The reaction H* + H* → H2(g) (recombinative desorption) at two top atoms that face each other across a trough (Si-H and Si-H) on (110) face of silicon capped with hydrogen atoms (periodic surface cell, 1.25 nm²) was studied in rev-vdW-DF2//r2SCAN+rVV10 (remark: not checked against measurements), where its reaction energy to the separated products equals 2.23 eV, its E_rxn, adsorbed final state, no desorption equals 2.20 eV and its energy of desorption of the gaseous product equals 0.03 eV.

Within rev-vdW-DF2, the elementary step CH3OH* → CH2OH* + H* on F-covered Ru(0001) with 11.8 preadsorbed F atoms per nm² (cell cross-section 1.02 nm^2) (remark: not checked against measurements; the layer rearranges into a higher form than its reference, and a lower one may exist) is found to have a reaction energy at infinite separation of the adsorbed species of 1.28 eV.

the reaction H2O* + O* → 2 OH* on Si-terminated Mo3Si(110) precovered with 11.8 O per nm² (cell cross-section 1.35 nm^2) was studied in rev-vdW-DF2 (remark: not checked against measurements; the surface itself rearranges; an adsorbed state may be short-lived; the layer has a lower arrangement that the search missed), where its reaction energy at infinite separation of the adsorbed species equals -0.97 eV.

the reaction Ti(C6H6)* → Ti* + C6H6* on N/Ti-terminated TiN(100) was studied in optB88-vdW//rev-vdW-DF2 (remark: this method puts whole depositions too far uphill), where its reaction energy at infinite separation of the adsorbed species equals 1.58 eV.

The etch step (*Ge)(*GeH)GeF2 + F(g) → (*GeH)GeF3 + *Ge• (F• breaking the Ge-Ge back bond; once the site has reacted with 1 HF) on Ge(110) terminated with one H per outermost Ge atom (1.36 nm^2 surface supercell) was studied in rev-vdW-DF2//r2SCAN+rVV10 (remark: not checked against measurements), where its reaction energy relative to the separated reactants equals -3.75 eV.

The reaction SiH4(g) + H* → SiH3* + H2(g) (exchange with a surface group; the molecule's Si atom gives one of its own H atoms to the leaving group, and takes the surface's) at a surface Si atom on H-covered (0001) surface of 4H-SiC (periodic surface cell, 0.98 nm²) was studied in rev-vdW-DF2//r2SCAN+rVV10 (remark: not checked against measurements), where its best-site reaction energy including product desorption, from separated reactants to separated products (best of the sites found) equals 0.11 eV.

the reaction CH2C(O)O* + O* → CHC(O)O* + OH* on the Ir(100) surface was studied in rev-vdW-DF2 (remark: not checked against measurements), where its reaction energy at infinite separation of the adsorbed species equals -0.24 eV.

Within PBE0-D3(BJ) on r2SCAN+rVV10 geometries, the reaction Hf-O + NH3 → Hf-NH2 + H-O of one molecule with one Hf-O bond in non-crystalline La2Hf2O7 (at one 1.99 Å bond picked for a low product, with the attacked Hf bonded to 5 O, and the leaving O to 2 Hf and 2 La at angles of 95°, 124° and 127° to the bond) (remark: the same calculation in r2SCAN+rVV10 missed its lab check on reaction energies; a learned potential made the glass; other bonds change too; the search is unsure in glasses with a metal; the attacked bond doesn't fully break) is found to have an overall reaction energy from the free gas molecule and guest-free glass to the product (negative if downhill) of -0.12 eV.